Calculated properties

compound & system & theory & remark & net Co GPC at 200 °C [atoms/nm²] \\
\hline
thermal (plasma-free) ALD of Co on Co(0001), Co(CH$_{2}$CHCH$_{2}$)(CO)$_{3}$ + H$_{2}$O$_{2}$ chemistry & doses: 10 Pa for 2 s then 100 Pa for 10 s, with 5 s purges & a mean-field microkinetic model on rev-vdW-DF2 (worse than guessing on published processes) & this model missed its lab check; may miss an oxide, with no Hubbard U; the model has no sink for the precursor's carbon, so any that stays limits growth; saturation is unsure, as dense layers rebuild the surface; self-limited growth, with solid C favoured & 0.28 \\